Simulation summary

According to MACE-MPA-0 (machine-learned potential), LiNO2 (Amm2) has an E_form of -0.99 eV per atom. Experimentally, LiNO2 (phase not stated) has a formation enthalpy of -372.4 kJ/mol (298 K).